Computed values

Within PBEsol, In$_2$BN$_2$P (Imm2) is found to have a Voigt–Reuss–Hill shear modulus of 64.82 GPa, a modulus of elasticity (Hill average) of 168.0 GPa, a Poisson's ratio (Voigt–Reuss–Hill average) of 0.296, a longitudinal acoustic velocity (polycrystalline average) of 6.168 km/s, a S-wave velocity of the polycrystalline material of 3.320 km/s and an elastic-constant Debye temperature T$_D$ of 456.9 K. Within PET-MAD-S 1.6 (machine-learned potential), SiGe4C (P3m1) is found to have a Voigt–Reuss–Hill shear modulus of 52.06 GPa, a modulus of elasticity (Hill average) of 130.2 GPa, an elastic constant C$_{11}$ of 152.7 GPa, an elastic constant C$_{12}$ of 48.25 GPa, an elastic constant C$_{13}$ of 46.78 GPa and an elastic constant C$_{33}$ of 196.4 GPa. PbB$_2$S$_4$ (I422) was studied in PBEsol, where its Voigt–Reuss–Hill shear modulus equals 28.11 GPa, its modulus of elasticity (Hill average) equals 71.55 GPa, its elastic constant C$_{11}$ equals 80.10 GPa, its elastic constant C$_{12}$ equals 34.42 GPa, its elastic constant C$_{13}$ equals 24.62 GPa and its elastic constant C$_{33}$ equals 159.3 GPa. ordered Hg$_{0.8}$Mg$_{0.2}$Se$_{0.2}$Te$_{0.8}$ (R3m) was studied in PET-OMAD-S (machine-learned potential), where its Voigt–Reuss–Hill shear modulus equals 10.48 GPa, its modulus of elasticity (Hill average) equals 29.01 GPa, its elastic constant C$_{11}$ equals 61.02 GPa, its elastic constant C$_{12}$ equals 34.98 GPa, its elastic constant C$_{13}$ equals 30.07 GPa and its elastic constant C$_{33}$ equals 62.67 GPa. Within PET-MAD-S 1.6+D3(BJ) (machine-learned potential), GaInPoSe$_2$ (Cc) is found to have a Voigt–Reuss–Hill shear modulus of 13.73 GPa, a modulus of elasticity (Hill average) of 33.97 GPa, a Poisson's ratio (Voigt–Reuss–Hill average) of 0.237, a longitudinal acoustic velocity (polycrystalline average) of 2.604 km/s, a S-wave velocity of the polycrystalline material of 1.528 km/s and an elastic-constant Debye temperature T$_D$ of 160.3 K. Zn$_2$LaSrSb$_2$ (P$\bar{3}$m1) was studied in PET-MAD-S 1.6 (machine-learned potential), where its Voigt–Reuss–Hill shear modulus equals 31.16 GPa, its modulus of elasticity (Hill average) equals 76.69 GPa, its elastic constant C$_{11}$ equals 98.21 GPa, its elastic constant C$_{12}$ equals 27.80 GPa, its elastic constant C$_{13}$ equals 28.14 GPa and its elastic constant C$_{33}$ equals 68.16 GPa. Within rVV10, ordered P$_2$Se$_{0.5}$S$_{0.5}$ (P$\bar{1}$) is found to have a Voigt–Reuss–Hill shear modulus of 16.33 GPa, a modulus of elasticity (Hill average) of 39.97 GPa, a maximum zone-centre vibrational frequency of the computational cell of 482.6 cm-1, an E$_{mix}$ (ref. P$_2$Se and P$_2$S, both C2/m) of -1.750 meV per atom and a Poisson's ratio (Voigt–Reuss–Hill average) of 0.224. InPd$_6$Ti (P4/mmm) was studied in PET-OMat-S (machine-learned potential), where its Voigt–Reuss–Hill shear modulus equals 59.86 GPa, its modulus of elasticity (Hill average) equals 159.0 GPa, its elastic constant C$_{11}$ equals 208.7 GPa, its elastic constant C$_{12}$ equals 126.1 GPa, its elastic constant C$_{13}$ equals 129.6 GPa and its elastic constant C$_{33}$ equals 197.9 GPa. Within SevenNet-0+D3(BJ) (machine-learned potential), HfHgF$_6$ (R$\bar{3}$) (remark: doubtful: it relaxed to a cell whose proportions differ from the given one's by over 8%) is found to have a Voigt–Reuss–Hill shear modulus of 9.85 GPa, a modulus of elasticity (Hill average) of 24.50 GPa, an elastic constant C$_{11}$ of 27.37 GPa, an elastic constant C$_{12}$ of 2.95 GPa, an elastic constant C$_{13}$ of 14.26 GPa and an elastic constant C$_{33}$ of 33.52 GPa. Within MACE-MPA-0 (machine-learned potential), HgAg$_2$GeTeSSe$_2$ (P1) is found to have a Voigt–Reuss–Hill shear modulus of 8.75 GPa, a modulus of elasticity (Hill average) of 23.89 GPa, a maximum zone-centre vibrational frequency of the computational cell of 321.5 cm-1, an E$_{mix}$ (ref. Ag$_2$HgGeS$_2$Se$_2$ and Ag$_2$HgGeTe$_2$Se$_2$, both C2) of 6.284 meV per atom, a Poisson's ratio (Voigt–Reuss–Hill average) of 0.365 and a longitudinal acoustic velocity (polycrystalline average) of 2.636 km/s. Within PET-MAD-S 1.6 (machine-learned potential), InAl5P4Sb2 (P3m1) is found to have a Voigt–Reuss–Hill shear modulus of 33.38 GPa, a modulus of elasticity (Hill average) of 85.75 GPa, an elastic constant C$_{11}$ of 111.0 GPa, an elastic constant C$_{12}$ of 42.80 GPa, an elastic constant C$_{13}$ of 38.16 GPa and an elastic constant C$_{33}$ of 138.2 GPa. Zn$_3$Cu$_2$Ca (P6/mmm) was studied in PET-OMAD-S (machine-learned potential), where its Voigt–Reuss–Hill shear modulus equals 44.86 GPa, its modulus of elasticity (Hill average) equals 114.3 GPa, its elastic constant C$_{11}$ equals 129.5 GPa, its elastic constant C$_{12}$ equals 47.96 GPa, its elastic constant C$_{13}$ equals 61.85 GPa and its elastic constant C$_{33}$ equals 169.3 GPa.